Calculations on the (110) rock-salt titanium carbide surface (thickness t = 6.1 Å) with GGA-PBEsol yield an electronic DOS in a window of about ±0.2 eV centered on the Fermi energy of 0.222 states/eV per atom.
Calculations on the (10-10) Nb2TaC3 surface in P-3m1 (thickness t = 11.0 Å) with GGA-PBE yield an electronic DOS in a window of about ±0.2 eV centered on the Fermi energy of 0.386 states/eV per atom.
With GGA-PBEsol, we obtain for a slab cut parallel to the (110) plane of RuAl (thickness t ≈ 8 Å) an electronic DOS in a window of about ±0.2 eV centered on the Fermi energy of 0.869 states/eV per atom.
Calculations on the (10-11) dibarium nitride surface in R-3m (thickness t = 13.4 Å) with AM05 yield an electronic DOS in a window of about ±0.2 eV centered on the Fermi energy of 0.440 states/eV per atom.
With LDA, we obtain for the (100) rutile vanadium dioxide surface in P4_2/mnm (thickness t = 9.1 Å) an electronic DOS in a window of about ±0.2 eV centered on the Fermi energy of 0.652 states/eV per atom.
Calculations on hcp silver with MS2 yield an electronic DOS in a window of about ±0.2 eV centered on the Fermi energy of 0.292 states/eV per atom and an average electron speed at the Fermi level of 12.96 10⁵ m/s.
Calculations on the (010) surface of PdPTe in Cm (3.6 Å film) with GGA-PBEsol yield an electronic DOS in a window of about ±0.2 eV centered on the Fermi energy of 0.409 states/eV per atom.
With PBE+rVV10L, we obtain for the (10-10) MoTaN2 surface in P-3m1 (thickness t = 5.0 Å) (remark: doubtful) an electronic DOS in a window of about ±0.2 eV centered on the Fermi energy of 0.373 states/eV per atom.
Calculations on the (101) AuNa2 surface in I4/mcm (thickness t = 11.0 Å) with PBE+D4 yield an electronic DOS in a window of about ±0.2 eV centered on the Fermi energy of 0.314 states/eV per atom.
Calculations on the (010) ordered TaAs0.5P0.5 surface in Imm2 (thickness t = 5.1 Å) with GGA-PBEsol yield an electronic DOS in a window of about ±0.2 eV centered on the Fermi energy of 0.936 states/eV per atom.
Calculations on a slab cut parallel to the (11-20) plane of AlCaSi (film thickness ~10 Å, plane indexed on the ordered lattice, Mg replacing the outermost Ca atoms) with r²SCAN yield an electronic DOS in a window of about ±0.2 eV centered on the Fermi energy of 0.427 states/eV per atom.
Calculations on the (100) surface of RuO2 in P42/mnm (11.2 Å film) with GGA-PBE yield an electronic DOS in a window of about ±0.2 eV centered on the Fermi energy of 0.579 states/eV per atom.
With GGA-PBEsol, we obtain for TiGeSi in C2/c an electronic DOS in a window of about ±0.2 eV centered on the Fermi energy of 0.363 states/eV per atom.
With GGA-PBE, we obtain for a slab cut parallel to the (311) plane of AuGe2 (approx. thickness 8 Å, In instead of the outermost Ge) (remark: doubtful) an electronic DOS in a window of about ±0.2 eV centered on the Fermi energy of 0.381 states/eV per atom.
Calculations on a slab cut parallel to the (001) plane of tin antimonide (approx. thickness 9 Å, Ga instead of the outermost Sn) with GGA-PBEsol yield an electronic DOS in a window of about ±0.2 eV centered on the Fermi energy of 0.569 states/eV per atom.
Calculations on the (010) Zr5HfN6 surface in C2/m (thickness t = 14.5 Å) with GGA-PBE yield an electronic DOS in a window of about ±0.2 eV centered on the Fermi energy of 0.363 states/eV per atom.
Calculations on a slab cut parallel to the (001) plane of AlPt (approx. thickness 7 Å, Ga instead of the outermost Al) with GGA-PBEsol yield an electronic DOS in a window of about ±0.2 eV centered on the Fermi energy of 0.324 states/eV per atom.
Calculations on IrRh5 in C2/m with GGA-PBE yield an electronic DOS in a window of about ±0.2 eV centered on the Fermi energy of 1.309 states/eV per atom.
Calculations on the (0001) Mn3Ge surface in P6_3/mmc (thickness t = 4.1 Å) with GGA-PBEsol yield an electronic DOS in a window of about ±0.2 eV centered on the Fermi energy of 1.024 states/eV per atom, a spin polarisation in the vicinity of the Fermi level of 31.37 % and a maximum spin magnetic moment on a single atom of 0.895 μ_B.
With GGA-PBEsol, we obtain for the (10-10) surface of ThRhGa in P-62m (18.4 Å film) an electronic DOS in a window of about ±0.2 eV centered on the Fermi energy of 0.686 states/eV per atom.
With GGA-PBEsol, we obtain for the (010) titanium monosilicide surface in Cmmm (thickness t = 8.4 Å) an electronic DOS in a window of about ±0.2 eV centered on the Fermi energy of 0.879 states/eV per atom.
With PBE+SOC, we obtain for an atomically thin sheet of 2H-niobium disulfide (2-layer slab) an electronic DOS in a window of about ±0.2 eV centered on the Fermi energy of 0.848 states/eV per atom.
With LDA, we obtain for an atomically thin sheet of Mo3TiTe8 in Pm (2-layer slab) an electronic DOS in a window of about ±0.2 eV centered on the Fermi energy of 0.414 states/eV per atom.
Calculations on the (100) Cu2Co surface in C2/m (thickness t = 6.1 Å) with GGA-PBEsol yield an electronic DOS in a window of about ±0.2 eV centered on the Fermi energy of 1.122 states/eV per atom, a spin polarisation in the vicinity of the Fermi level of -68.18 % and a maximum spin magnetic moment on a single atom of 1.569 μ_B.
Calculations on the (100) Al4CuAu surface in I422 (thickness t = 9.2 Å) with GGA-PBE yield an electronic DOS in a window of about ±0.2 eV centered on the Fermi energy of 0.291 states/eV per atom.
With GGA-PBEsol, we obtain for the (010) Cu2AgNi surface in P2_1/m (thickness t = 5.3 Å) (remark: doubtful) an electronic DOS in a window of about ±0.2 eV centered on the Fermi energy of 0.582 states/eV per atom.
Calculations on the (010) WTa surface in Imma (thickness t = 6.8 Å) with GGA-PBE yield an electronic DOS in a window of about ±0.2 eV centered on the Fermi energy of 0.970 states/eV per atom.
With GGA-PBEsol, we obtain for the (010) orthorhombic zirconium ruthenium phosphide surface (thickness t = 5.8 Å) an electronic DOS in a window of about ±0.2 eV centered on the Fermi energy of 0.663 states/eV per atom.
With r²SCAN, we obtain for the (110) Sn4Pd surface in Ccce (thickness t = 11.2 Å) an electronic DOS in a window of about ±0.2 eV centered on the Fermi energy of 0.370 states/eV per atom.
Calculations on Al3CuCo in P3m1 with optB86b-vdW yield an electronic DOS in a window of about ±0.2 eV centered on the Fermi energy of 0.273 states/eV per atom.
Calculations on FePtNi in P3m1 with GGA-PBEsol yield an electronic DOS in a window of about ±0.2 eV centered on the Fermi energy of 0.856 states/eV per atom, an average electron speed at the Fermi level of 4.037 10⁵ m/s, a spin polarisation in the vicinity of the Fermi level of -57.07 % and a maximum spin magnetic moment on a single atom of 2.754 μ_B.
Calculations on Co2Fe in P-6m2 with GGA-PBEsol yield an electronic DOS in a window of about ±0.2 eV centered on the Fermi energy of 1.506 states/eV per atom, a spin polarisation in the vicinity of the Fermi level of 14.69 % and a maximum spin magnetic moment on a single atom of 1.645 μ_B.